spinel ZnGa2O4 (space group Fd-3m) was studied in hybrid DFT (HSE06), where its theoretical min. direct gap equals 4.67 eV.